Simulation summary

[r2SCAN] CaPt2Au4 (I4/mmm, no. 139), -2.4% strain applied along the [110] axis: electronic density of states near the Fermi level (within about 0.2 eV) = 0.365 states/eV per atom, E_strained − E_unstrained = 5.496 meV per atom, uniaxial stress σ (positive in tension) = -4.199 GPa
[HSEsol] VGeO4 (I4_1md, no. 109): theoretical energy gap = 2.69 eV
[HSE06] Y4Ir7Pb6 (Im-3m, no. 229): ΔE_f = -0.50 eV per atom
[PBEsol] Ba2BiTaO6 (C2/m, no. 12): ε(0) = 70.0
[HLE17] AuSn2Sb3 (Cc, no. 9): electronic density of states near the Fermi level (within about 0.4 eV) = 0.193 states/eV per atom
[PBEsol] Ni7Ge (P-6m2, no. 187): cell volume per atom = 10.7 Å^3/atom
[Stillinger-Weber (force field)] Cd4ZnSe3STe (C2), C2 order with 50% unlike pairs: B_0 = 55 GPa
[PET-OMat-S (machine-learned potential)] Ti4InAs3 (P6_3/mmc, no. 194), +1% (11-20) biaxial strain: E_strained − E_unstrained = 1.436 meV per atom, avg. in-plane stress (+ = tension) = 1.246 GPa
[HISS] Ti3VRh4 (I4/mmm): electronic density of states near the Fermi level (within about 0.2 eV) = 0.456 states/eV per atom, spin polarization ratio near the Fermi energy = -22.03 %, maximum atom-resolved spin moment = 2.248 μB
[EAM (force field)] Co4Ag3 (R-3m, no. 166), -1.5% strain applied along the [11-20] axis: E_strained − E_unstrained = 1.457 meV per atom, uniaxial stress σ (positive in tension) = -2.285 GPa
[vdW-DF2] PdPtAuZn (I4/mmm, no. 139): cell volume per atom = 17.4 Å^3/atom
[PET-OMAD-S (machine-learned potential)] Pb3Sn3Se5Te (C2/m): cell volume per atom = 28.3 Å^3/atom
[r²SCAN+D3(BJ)] TaWS2Se2 (P-3m1, no. 164): B_0 = 57 GPa
[r2SCAN] PbCd4S5 (R3m): unit-cell parameter a = 4.186 angstrom, c-axis length = 53.72 angstrom, mass density = 4.993 g/cc, mean distance to the closest neighbouring atom = 2.573 angstrom
[HISS] MnMoO4 (C2/c, no. 15) (remark: not the ground state): maximum atom-resolved spin moment = 4.357 μB
[rev-vdW-DF2] Ag2MoBr6 (R-3, no. 148), -0.5% strain applied along the [11-20] axis: net magnetic moment μ = 0.22 μB/atom